Computed values

r²SCAN run on LaNiSb (P63/mmc) finished: real part of the dielectric constant at a wavelength of 633 nm = 2.3, imaginary part of the relative permittivity at 633 nm = 15
r²SCAN run on W2Fe (#140) finished: real part of the dielectric constant at a wavelength of 633 nm = 7.9, imaginary part of the relative permittivity at 633 nm = 35
r²SCAN run on Hf2Ni2Be15 (#166) finished: real part of the dielectric constant at a wavelength of 633 nm = -7.1, imaginary part of the relative permittivity at 633 nm = 17
r²SCAN run on EuCo2Si2 (I4/mmm) finished: real part of the dielectric constant at a wavelength of 633 nm = 0.24, imaginary part of the relative permittivity at 633 nm = 14
r²SCAN run on Zr2NiGa8 (#123) finished: real part of the dielectric constant at a wavelength of 633 nm = -2.5, imaginary part of the relative permittivity at 633 nm = 20
r²SCAN run on Hf2CN (#166) finished: real part of the dielectric constant at a wavelength of 633 nm = -3.4, imaginary part of the relative permittivity at 633 nm = 3.7
r²SCAN run on CaPaNi2P2 (P-3m1) finished: real part of the dielectric constant at a wavelength of 633 nm = 9.3, imaginary part of the relative permittivity at 633 nm = 20
r²SCAN run on ZrPd6Ag (#123) finished: real part of the dielectric constant at a wavelength of 633 nm = 8.7, imaginary part of the relative permittivity at 633 nm = 27